First-principles data

crystal, symmetry, theory, energy of formation [eV per atom]
orthorhombic Lu2Mo3O12, -, r2SCAN, -2.7
Cs2Al2GeSi, P4mm, r2SCAN, -0.2
La8Sn3Bi3, C2, r2SCAN+rVV10, -1.0
La3Au2O, C2/c, r2SCAN, -1.5
Sr2YNpO6, P21/c, r2SCAN+U, -3.5
CsSr2UO5, Immm, r2SCAN+U, -3.1
L21 TiMnCo2, -, r2SCAN, -0.4
SrAu2Zn5, Immm, r2SCAN, -0.3